Computed values

Task: estimate the MS1 result for HfPdAu6 (No. 12) (C2/m order with 50% unlike pairs).
Answer: D(E) averaged from about 0.4 eV below to about 0.4 eV above E_F 0.420 states/eV per atom

Q: What does rMS-RPBEl give for murdochite (Cu6PbO8) (at 6 GPa)?
A: The D(E) averaged from about 0.4 eV below to about 0.4 eV above E_F is 0.420 states/eV per atom.

Task: estimate the r2SCAN result for Ti2Te (No. 12).
Answer: D(E) averaged from about 0.4 eV below to about 0.4 eV above E_F 0.908 states/eV per atom

Q: What does LAK give for AgAlTe2 (Amm2)?
A: The D(E) averaged from about 0.4 eV below to about 0.4 eV above E_F is 0.140 states/eV per atom.